First-principles data

* gas-phase oxidative addition Ru(cod)(CO)2 + HCl → RuH(cod)Cl(CO)2, cod: 1,5-cyclooctadiene: ωB97X-D3(BJ) Hirshfeld charge of Ru in the first reactant 0.24 e, bond distance d(Cl–H) (reactant 2, reacting bond) 1.28 angstrom, BO_Mayer(Cl–H) of the reacting bond in reactant 2 0.99, chlorine partial charge in reactant 2 (Hirshfeld scheme) -0.13 e
* the gas-phase oxidative addition Ru(PF3)4 + H2 → RuH2(PF3)4: ωB97X-D3(BJ) Hirshfeld charge of Ru in the first reactant -0.05 e, H-H bond length (reacting bond, second reactant) 0.76 angstrom, H-H Mayer bond order (reacting bond, second reactant) 1.00